With transition-state theory on HSE06-D3(BJ)//r2SCAN+rVV10, we obtain for the reaction Si-H* + HfCp2Me2 → Si-Hf(C5H5)2Me* + CH4 (HfCp2Me2 = bis(cyclopentadienyl)dimethylhafnium) on silicon (100) surface, 2×1 dimer reconstruction, with one hydrogen atom on each dimer atom (in-plane cell area 1.18 nm², pressure of the gas 10 Pa) (remark: r2SCAN+rVV10 missed its lab check on sticking probabilities) a log10 of the net turnover frequency in s⁻¹ at 150 °C, neglecting competing reactions of -5.7, a log10 of the net turnover frequency in s⁻¹ at 250 °C, neglecting competing reactions of -5.0, a log10 of the net turnover frequency in s⁻¹ at 350 °C, neglecting competing reactions of -4.6 and a log10 of the net turnover frequency in s⁻¹ at 450 °C, neglecting competing reactions of -4.2.
With transition-state theory on r2SCAN+rVV10, we obtain for the reaction [C6H3N3]H* + RuO4 → [C6H3N3]ORuO2(OH)* at a full inhibitor layer of benzotriazole (bound by benzotriazole + NH2* → C6H4N3* + NH3; 3.4 per nm²), less one molecule per cell, on non-crystalline Si3N4 with 4.3 surface NH2 and 4.3 surface NH per square nanometer (in-plane cell area 1.16 nm², pressure of the gas 10 Pa) (remark: not checked against measurements; its edge-sharing tetrahedra may be unusually reactive; one patch of a glass that a learned potential made; the slab has a lower form; with estimated vibrations) a log10 of the net turnover frequency in s⁻¹ at 150 °C, neglecting competing reactions of -4.2, a log10 of the net turnover frequency in s⁻¹ at 250 °C, neglecting competing reactions of -3.3 and a log10 of the net turnover frequency in s⁻¹ at 350 °C, neglecting competing reactions of -2.7.
Calculations on the reaction Hf(NMe2)4 → C8H23HfN4* + H* (by C-H scission; Hf(NMe2)4 = tetrakis(dimethylamido)hafnium) at a full inhibitor layer of 2,2,6,6-tetramethyl-3,5-heptanedione (enol) (bound by Hthd → C11H19O2* + ½ H2; 1.3 per nm²) on bare Cu(111) (1.48 nm² cell, gas at 10 Pa) with transition-state theory on rev-vdW-DF2//r2SCAN+rVV10 (remark: not checked against measurements; assumes that the H is carried off; the inhibitors move aside, over an unknown barrier; with estimated vibrations) yield a log10 of the net turnover frequency in s⁻¹ at 150 °C, neglecting competing reactions of -9.3, a log10 of the net turnover frequency in s⁻¹ at 250 °C, neglecting competing reactions of -8.6 and a log10 of the net turnover frequency in s⁻¹ at 350 °C, neglecting competing reactions of -8.1.
Calculations on the reaction MoOCl4 → MoOCl3* + Cl* at a full inhibitor layer of butylphosphonic acid (bound by BuPO3H2 → PC4H10O3* + ½ H2; 5.4 per nm²) on W (110), bare (in-plane cell area 1.48 nm², pressure of the gas 10 Pa) with transition-state theory on rev-vdW-DF2//r2SCAN+rVV10 (remark: not checked against measurements; each molecule is taken to wait as the bound ion; from a constrained structure, not a true saddle; includes a rearrangement of the surface; the adsorbed precursor is ionized, so this holds only at about one per cell; the inhibitors move aside, over an unknown barrier; the product can fall back, so it assumes a further step that takes 1 s; the top may be a constrained point on the way into the layer; with estimated vibrations) yield a log10 of the net turnover frequency in s⁻¹ at 250 °C, neglecting competing reactions of -10.6, a log10 of the net turnover frequency in s⁻¹ at 400 °C, neglecting competing reactions of -8.6 and a log10 of the net turnover frequency in s⁻¹ at 550 °C, neglecting competing reactions of -8.7.